Simulation summary

According to HISS, a (110) film of La4Sc (around 8 Å thick, {100} surface in the parent cubic setting, substitutional Y on the outermost La sites) has a density of states within about 0.2 eV of the Fermi level of 1.516 states/eV per atom.
At the LDA level, the (100) surface of Mg2AgGaS4 (I-42m) (5.7 Å film) shows an electron affinity of 4.46 eV.
At the OFR2 level, a neutral barium vacancy defect (VBa) (16-fold site) in Ba5Al5Si (No. 187) (44-atom supercell, referenced to the pure elements) (remark: doubtful: it includes the strain energy of another functional's geometry) shows a formation energy of 1.47 eV.
At the PBEsol level, a (001)-oriented surface of SrPd5Bi2 (No. 71) (t_film = 11.5 Å) shows a work function of 4.28 eV.
According to HISS, a (100)-oriented surface of Ca2CrN3 (No. 2) (t_film = 4.7 Å) has an ionization energy of 3.57 eV.
According to r²SCAN, a (101)-oriented surface of NbRu5Al4 (No. 123) (t_film = 8.9 Å) has a mean distance to the nearest neighbour of 2.512 Å, a distance between the film's outermost nuclei of 7.810 Å and a shortest distance between two atoms of 2.439 Å.
According to mBEEF, a (111)-oriented surface of La6In2N (No. 225) (t_film = 17.5 Å) has a work function of 2.98 eV.
At the PBEsol level, YFe2AsP (No. 42) shows a density of states within about 0.4 eV of the Fermi level of 0.553 states/eV per atom.
At the HSE06 level, a ruthenium-on-indium substitution (RuIn) (site 3 of 4) in In4AlP4As (No. 44) (substitution level 1/20) (remark: doubtful) shows a calculated widest gap near the Fermi level of 0.697 eV.
According to r²SCAN+D3(BJ)-ATM, a neutral chlorine vacancy defect (VCl) in double perovskite Cs2NaSbCl6 (40-atom supercell, referenced to the pure elements) has a formation energy of 3.03 eV.
At the HSE06 level, an indium-on-scandium substitution (InSc) in Sc2ZnO4 (No. 227) (substitution level 1/8) shows a calculated widest gap near the Fermi level of 4.842 eV and a calculated gap between filled and empty levels of 4.842 eV.
According to PBEsol, a neutral Ta-on-Hf antisite in HfTaB4 (P6/mmm) (54-atom cell, from the pure elements) has a formation energy of 1.23 eV.